Calculated properties

With r2SCAN with half a core hole, we obtain for an O atom (neighbours Zn at 1.84 Å (which has 3 O), In at 2.09 Å (6 O), In at 2.11 Å (6 O); 3.0 Å from the defect) at an O vacancy (charge 0; the missing O was bonded to 1 In, 1 Ga and 2 Zn; nearest metals Ga at 1.7 Å, In at 1.8 Å, Zn at 2.5 Å, Zn at 2.6 Å and Ga at 3.4 Å) in non-crystalline InGaZnO4 formed by cooling at 270 kelvin per picosecond (1 eV broadening, energy scale calibrated to ZnO's measured peak) (remark: such values missed their lab check; a learned potential made the glass) an O K-edge absorption threshold (taken at a cross-section of 0.25 Mb) of 531.37 eV, a center of mass of the O K-edge XAS spectrum between 528 and 548 eV of 538.55 eV, an energy of the 1st of 3 peaks in the oxygen K-edge X-ray absorption spectrum of 533.4 eV, an O K-edge absorption peak energy (2nd of 3 peaks) of 536.2 eV and an energy of the 3rd of 3 absorption maxima at the oxygen K edge of 540.5 eV.